Simulation summary

- AgGaAl (F-43m): r²SCAN average volume per atom 18.6 Å³ per atom
- Zn5Ga12O2N14 (#6): r²SCAN net magnetic moment μ 0.00 Bohr magnetons per atom